Calculated properties

Formula	Space group	Method	Calculated E_gap [eV]
Rb2NbClF6	Fmm2	HSE06+D3	5.01
Cs2SrBr2Cl2	I212121	DD-r²SCANH with spin-orbit coupling	6.90